DFT results

At the ωB97M-V//ωB97X-D3(BJ) level, the gas-phase reaction NH3 + SiH(NH2)3 → H2 + Si(NH2)4 (second reactant: a molecular model of a hydride on nitride; surface modeled: silicon nitride) shows an Eckart tunnelling correction κ for the highest-energy TS at 100 °C of 3.7, an Eckart tunnelling correction κ for the highest-energy TS at 200 °C of 2.1, an Eckart tunnelling correction κ for the highest-energy TS at 300 °C of 1.6 and an Eckart tunnelling correction κ for the highest-energy TS at 400 °C of 1.4.
At the ωB97M-V//ωB97X-D3(BJ) level, the gas-phase reaction HfCpCl3 + Si(OCH3)(OSiH3)3 → Hf(CH3O)Cl3 + Si(OSiH3)3(cyclo[CHCHCHCHCH]) (second reactant: a molecular model of a methoxy group; surface modeled: silica) (remark: another of the model's groups binds in the highest saddle, which may lie too low) shows an Eckart tunnelling correction κ for the highest-energy TS at 100 °C of 1, an Eckart tunnelling correction κ for the highest-energy TS at 200 °C of 1, an Eckart tunnelling correction κ for the highest-energy TS at 300 °C of 1 and an Eckart tunnelling correction κ for the highest-energy TS at 400 °C of 1.
According to ωB97M-V//ωB97X-D3(BJ), the gas-phase protolysis Cu(acac)2 + N2H4 → Cu(NH2NH)(acac) + Hacac (Hacac: acetylacetone (enol), acac: acetylacetonate) has an Eckart tunnelling correction κ for the highest-energy TS at 100 °C of 1, an Eckart tunnelling correction κ for the highest-energy TS at 200 °C of 1, an Eckart tunnelling correction κ for the highest-energy TS at 300 °C of 1 and an Eckart tunnelling correction κ for the highest-energy TS at 400 °C of 1.
According to ωB97M-V//ωB97X-D3(BJ), the gas-phase silylation CuCl + SiH4 → Cu(SiH3) + HCl has an Eckart tunnelling correction κ for the highest-energy TS at 100 °C of 2.3, an Eckart tunnelling correction κ for the highest-energy TS at 200 °C of 1.6, an Eckart tunnelling correction κ for the highest-energy TS at 300 °C of 1.4 and an Eckart tunnelling correction κ for the highest-energy TS at 400 °C of 1.3.
At the ωB97M-V//ωB97X-D3(BJ) level, the gas-phase silylation Al(CH3CH(CH3)O)(CH3)2 + Si2H6 → Al(CH3CH(CH3)O)(SiH3)(CH3) + SiH3CH3 shows an Eckart tunnelling correction κ for the highest-energy TS at 100 °C of 1.1, an Eckart tunnelling correction κ for the highest-energy TS at 200 °C of 1, an Eckart tunnelling correction κ for the highest-energy TS at 300 °C of 1 and an Eckart tunnelling correction κ for the highest-energy TS at 400 °C of 1.
According to ωB97M-V//ωB97X-D3(BJ), the gas-phase ligand exchange Ir(acac)(CO)2 + Si2H6 → IrH(CO)2 + CH3C(O)CHC(CH3)OSiH2SiH3 (acac: acetylacetonate) has an Eckart tunnelling correction κ for the highest-energy TS at 100 °C of 1, an Eckart tunnelling correction κ for the highest-energy TS at 200 °C of 1, an Eckart tunnelling correction κ for the highest-energy TS at 300 °C of 1 and an Eckart tunnelling correction κ for the highest-energy TS at 400 °C of 1.
At the ωB97M-V//ωB97X-D3(BJ) level, the gas-phase reaction SiCl(CH3)3 + Si(OH)3(Si(OH)3) → Si(CH3)3(Si(OH)3) + SiCl(OH)3 (second reactant: a molecular model of an oxygen vacancy, which is an Si-Si bond; surface modeled: silica) (remark: another of the model's groups binds in the highest saddle, which may lie too low) shows an Eckart tunnelling correction κ for the highest-energy TS at 100 °C of 1, an Eckart tunnelling correction κ for the highest-energy TS at 200 °C of 1, an Eckart tunnelling correction κ for the highest-energy TS at 300 °C of 1 and an Eckart tunnelling correction κ for the highest-energy TS at 400 °C of 1.
According to ωB97M-V//ωB97X-D3(BJ), the metathesis reaction BBr3 + Si2H6 → BHBr2 + SiH3SiH2Br in the gas phase has an Eckart tunnelling correction κ for the highest-energy TS at 100 °C of 1, an Eckart tunnelling correction κ for the highest-energy TS at 200 °C of 1, an Eckart tunnelling correction κ for the highest-energy TS at 300 °C of 1 and an Eckart tunnelling correction κ for the highest-energy TS at 400 °C of 1.
According to ωB97M-V//ωB97X-D3(BJ), the homogeneous gas-phase protolytic reaction between MoO2Cl2 and H2O2 producing MoO2(OOH)Cl and HCl has an Eckart tunnelling correction κ for the highest-energy TS at 100 °C of 1.4, an Eckart tunnelling correction κ for the highest-energy TS at 200 °C of 1.2, an Eckart tunnelling correction κ for the highest-energy TS at 300 °C of 1.2 and an Eckart tunnelling correction κ for the highest-energy TS at 400 °C of 1.1.
At the ωB97M-V//ωB97X-D3(BJ) level, the gas-phase reaction MoOF4 + cyclo[NHSiH2NHSiH2] → Mo(cyclo[NSiH2NHSiH2])(OH)F4 (second reactant: a molecular model of a silazane ring of two Si; surface modeled: silicon nitride) shows an Eckart tunnelling correction κ for the highest-energy TS at 100 °C of 2.5, an Eckart tunnelling correction κ for the highest-energy TS at 200 °C of 1.7, an Eckart tunnelling correction κ for the highest-energy TS at 300 °C of 1.4 and an Eckart tunnelling correction κ for the highest-energy TS at 400 °C of 1.3.
According to ωB97M-V//ωB97X-D3(BJ), gas-phase silyl group transfer between BCl3 and Si2H6 producing BCl2SiH3 and SiH3Cl has an Eckart tunnelling correction κ for the highest-energy TS at 100 °C of 1, an Eckart tunnelling correction κ for the highest-energy TS at 200 °C of 1, an Eckart tunnelling correction κ for the highest-energy TS at 300 °C of 1 and an Eckart tunnelling correction κ for the highest-energy TS at 400 °C of 1.
At the ωB97M-V//ωB97X-D3(BJ) level, the gas-phase abstraction MoH2Cp2 + NH2 → MoHCp2 + NH3 shows an Eckart tunnelling correction κ for the highest-energy TS at 100 °C of 1, an Eckart tunnelling correction κ for the highest-energy TS at 200 °C of 1, an Eckart tunnelling correction κ for the highest-energy TS at 300 °C of 1 and an Eckart tunnelling correction κ for the highest-energy TS at 400 °C of 1.
According to ωB97M-V//ωB97X-D3(BJ), the metathesis reaction GaF3 + SiH2Cl2 → GaClF2 + SiH2ClF in the gas phase has an Eckart tunnelling correction κ for the highest-energy TS at 100 °C of 1, an Eckart tunnelling correction κ for the highest-energy TS at 200 °C of 1, an Eckart tunnelling correction κ for the highest-energy TS at 300 °C of 1 and an Eckart tunnelling correction κ for the highest-energy TS at 400 °C of 1.
At the ωB97M-V//ωB97X-D3(BJ) level, the gas-phase oxidative addition RhH(CO)3 + HCl → RhH2Cl(CO)3 shows an Eckart tunnelling correction κ for the highest-energy TS at 100 °C of 1.5, an Eckart tunnelling correction κ for the highest-energy TS at 200 °C of 1.3, an Eckart tunnelling correction κ for the highest-energy TS at 300 °C of 1.2 and an Eckart tunnelling correction κ for the highest-energy TS at 400 °C of 1.1.
At the ωB97M-V//ωB97X-D3(BJ) level, the gas-phase reaction HfCp2Cl2 + cyclo[NHSiH2NHSiH2] → Hf(cyclo[NSiH2NHSiH2])Cp2Cl + HCl (second reactant: a molecular model of a silazane ring of two Si; surface modeled: silicon nitride) shows an Eckart tunnelling correction κ for the highest-energy TS at 100 °C of 1, an Eckart tunnelling correction κ for the highest-energy TS at 200 °C of 1, an Eckart tunnelling correction κ for the highest-energy TS at 300 °C of 1 and an Eckart tunnelling correction κ for the highest-energy TS at 400 °C of 1.
According to ωB97M-V//ωB97X-D3(BJ), the metathesis reaction MoBr4 + AlH3 → MoHBr3 + AlH2Br in the gas phase has an Eckart tunnelling correction κ for the highest-energy TS at 100 °C of 1, an Eckart tunnelling correction κ for the highest-energy TS at 200 °C of 1, an Eckart tunnelling correction κ for the highest-energy TS at 300 °C of 1 and an Eckart tunnelling correction κ for the highest-energy TS at 400 °C of 1.
At the ωB97M-V//ωB97X-D3(BJ) level, the homogeneous gas-phase protolytic reaction between Al(CH3)3 and HI producing Al(CH3)2I and CH4 shows an Eckart tunnelling correction κ for the highest-energy TS at 100 °C of 1.2, an Eckart tunnelling correction κ for the highest-energy TS at 200 °C of 1.1, an Eckart tunnelling correction κ for the highest-energy TS at 300 °C of 1.1 and an Eckart tunnelling correction κ for the highest-energy TS at 400 °C of 1.
According to ωB97M-V//ωB97X-D3(BJ), gas-phase silyl group transfer between CuCl and Si2Cl6 producing Cu(SiCl3) and SiCl4 has an Eckart tunnelling correction κ for the highest-energy TS at 100 °C of 1, an Eckart tunnelling correction κ for the highest-energy TS at 200 °C of 1, an Eckart tunnelling correction κ for the highest-energy TS at 300 °C of 1 and an Eckart tunnelling correction κ for the highest-energy TS at 400 °C of 1.
At the ωB97M-V//ωB97X-D3(BJ) level, the gas-phase oxidative addition CoCp(CO) + H2O → CoHCp(OH)(CO) shows an Eckart tunnelling factor κ for the highest singlet-path TS at 100 °C of 2.3, an Eckart tunnelling factor κ for the highest singlet-path TS at 200 °C of 1.7, an Eckart tunnelling factor κ for the highest singlet-path TS at 300 °C of 1.4 and an Eckart tunnelling factor κ for the highest singlet-path TS at 400 °C of 1.3.
According to ωB97M-V//ωB97X-D3(BJ), gas-phase SiH2Cl2 activation by Ir(CH2CHCH2)(CO)2 through oxidative addition to yield IrH(CH2CHCH2)(SiHCl2)(CO)2 has an Eckart tunnelling correction κ for the highest-energy TS at 100 °C of 1, an Eckart tunnelling correction κ for the highest-energy TS at 200 °C of 1, an Eckart tunnelling correction κ for the highest-energy TS at 300 °C of 1 and an Eckart tunnelling correction κ for the highest-energy TS at 400 °C of 1.
According to ωB97M-V//ωB97X-D3(BJ), the gas-phase reaction Al(CH3CH(CH3)O)(CH3)2 + cyclo[OSiH2OSiH2OSiH2] → Al(OSiH2OSiH2OSiH2OCH(CH3)2)(CH3)2 (second reactant: a molecular model of a siloxane ring of three Si; surface modeled: silica) has an Eckart tunnelling correction κ for the highest-energy TS at 100 °C of 1, an Eckart tunnelling correction κ for the highest-energy TS at 200 °C of 1, an Eckart tunnelling correction κ for the highest-energy TS at 300 °C of 1 and an Eckart tunnelling correction κ for the highest-energy TS at 400 °C of 1.
According to ωB97M-V//ωB97X-D3(BJ), the gas-phase protolysis TaCl5 + CH3OH → Ta(CH3O)Cl4 + HCl has an Eckart tunnelling correction κ for the highest-energy TS at 100 °C of 1, an Eckart tunnelling correction κ for the highest-energy TS at 200 °C of 1, an Eckart tunnelling correction κ for the highest-energy TS at 300 °C of 1 and an Eckart tunnelling correction κ for the highest-energy TS at 400 °C of 1.
At the ωB97M-V//ωB97X-D3(BJ) level, the gas-phase ligand exchange SiHCl3 + BH3 → SiH2Cl2 + BH2Cl shows an Eckart tunnelling correction κ for the highest-energy TS at 100 °C of 1, an Eckart tunnelling correction κ for the highest-energy TS at 200 °C of 1, an Eckart tunnelling correction κ for the highest-energy TS at 300 °C of 1 and an Eckart tunnelling correction κ for the highest-energy TS at 400 °C of 1.
According to ωB97M-V//ωB97X-D3(BJ), the gas-phase ligand exchange Al(CH3CH(CH3)O)(CH3)2 + Si2H6 → AlH(CH3)2 + CH3CH(CH3)OSiH2SiH3 has an Eckart tunnelling correction κ for the highest-energy TS at 100 °C of 1, an Eckart tunnelling correction κ for the highest-energy TS at 200 °C of 1, an Eckart tunnelling correction κ for the highest-energy TS at 300 °C of 1 and an Eckart tunnelling correction κ for the highest-energy TS at 400 °C of 1.
At the ωB97M-V//ωB97X-D3(BJ) level, the gas-phase reaction Si(CH3)2(N(CH3)2)2 + Si(OH)(CH3)(OSiH3)2 → Si(CH3)(OSiH3)2(OSi(CH3)2(N(CH3)2)) + HN(CH3)2 (second reactant: a molecular model of a silanol beside a methyl; surface modeled: a low-k organosilicate) shows an Eckart tunnelling correction κ for the highest-energy TS at 100 °C of 1, an Eckart tunnelling correction κ for the highest-energy TS at 200 °C of 1, an Eckart tunnelling correction κ for the highest-energy TS at 300 °C of 1 and an Eckart tunnelling correction κ for the highest-energy TS at 400 °C of 1.
According to ωB97M-V//ωB97X-D3(BJ), the gas-phase reaction HfCpCl3 + Si(OH)(NH2)3 → Hf(OSi(NH2)3)CpCl2 + HCl (second reactant: a molecular model of a silanol on nitride; surface modeled: silicon nitride) (remark: another of the model's groups binds in the highest saddle, which may lie too low) has an Eckart tunnelling correction κ for the highest-energy TS at 100 °C of 1, an Eckart tunnelling correction κ for the highest-energy TS at 200 °C of 1, an Eckart tunnelling correction κ for the highest-energy TS at 300 °C of 1 and an Eckart tunnelling correction κ for the highest-energy TS at 400 °C of 1.
According to ωB97M-V//ωB97X-D3(BJ), the gas-phase reaction Hf(CH3O)3Cp + Si(NH2)4 → Hf(NHSi(NH2)3)(CH3O)2Cp + CH3OH (second reactant: a molecular model of an amino group; surface modeled: silicon nitride) (remark: another of the model's groups binds in the highest saddle, which may lie too low) has an Eckart tunnelling correction κ for the highest-energy TS at 100 °C of 1, an Eckart tunnelling correction κ for the highest-energy TS at 200 °C of 1, an Eckart tunnelling correction κ for the highest-energy TS at 300 °C of 1 and an Eckart tunnelling correction κ for the highest-energy TS at 400 °C of 1.
According to ωB97M-V//ωB97X-D3(BJ), the gas-phase silylation NbF5 + SiH2Cl2 → Nb(SiHCl2)F4 + HF has an Eckart tunnelling correction κ for the highest-energy TS at 100 °C of 1.3, an Eckart tunnelling correction κ for the highest-energy TS at 200 °C of 1.2, an Eckart tunnelling correction κ for the highest-energy TS at 300 °C of 1.1 and an Eckart tunnelling correction κ for the highest-energy TS at 400 °C of 1.1.
According to ωB97M-V//ωB97X-D3(BJ), the gas-phase protolysis WF6 + N2H4 → W(NH2NH)F5 + HF has an Eckart tunnelling correction κ for the highest-energy TS at 100 °C of 1, an Eckart tunnelling correction κ for the highest-energy TS at 200 °C of 1, an Eckart tunnelling correction κ for the highest-energy TS at 300 °C of 1 and an Eckart tunnelling correction κ for the highest-energy TS at 400 °C of 1.
According to ωB97M-V//ωB97X-D3(BJ), the gas-phase oxidative addition Ir(acac)(CO)2 + SiH2Cl2 → Ir(SiH2Cl)(acac)Cl(CO)2 (acac: acetylacetonate) has an Eckart tunnelling correction κ for the highest-energy TS at 100 °C of 1, an Eckart tunnelling correction κ for the highest-energy TS at 200 °C of 1, an Eckart tunnelling correction κ for the highest-energy TS at 300 °C of 1 and an Eckart tunnelling correction κ for the highest-energy TS at 400 °C of 1.
At the ωB97M-V//ωB97X-D3(BJ) level, gas-phase Si2H6 activation by Pt(CH2CHCH2)2 through oxidative addition to yield Pt(CH2CHCH2)2(SiH3)2 shows an Eckart tunnelling correction κ for the highest-energy TS at 100 °C of 1, an Eckart tunnelling correction κ for the highest-energy TS at 200 °C of 1, an Eckart tunnelling correction κ for the highest-energy TS at 300 °C of 1 and an Eckart tunnelling correction κ for the highest-energy TS at 400 °C of 1.
According to ωB97M-V//ωB97X-D3(BJ), the gas-phase abstraction Ru(EtCp)2 + H → Ru(cyclo[C(CH2CH2)CHCHCHCH])(EtCp) + H2 has an Eckart tunnelling correction κ for the highest-energy TS at 100 °C of 4, an Eckart tunnelling correction κ for the highest-energy TS at 200 °C of 2.3, an Eckart tunnelling correction κ for the highest-energy TS at 300 °C of 1.8 and an Eckart tunnelling correction κ for the highest-energy TS at 400 °C of 1.5.